ZrTeFI [R3m, No. 160] (R3m configuration, 40% heteroatomic pairs) was studied in PET-MAD-S 1.6+D3(BJ) (machine-learned potential), where its average volume per atom equals 25.0 Å3/atom.
Within SevenNet-0 (machine-learned potential), Ba4CuAgSi6 [Fmm2, No. 42] is found to have a bulk elastic modulus of 48 GPa.
Within DFT (PBEsol), Mn16SnGe [C2/m] (+3.6% uniaxial strain along [010]) is found to have a strain energy of 10.36 meV/atom and an axial stress under uniaxial loading (tensile positive) of 8.033 GPa.
Sc4SiGe3 [P-1, No. 2] (P-1 configuration, 50% heteroatomic pairs) was studied in r2SCAN meta-GGA, where its average volume per atom equals 18.8 Å3/atom.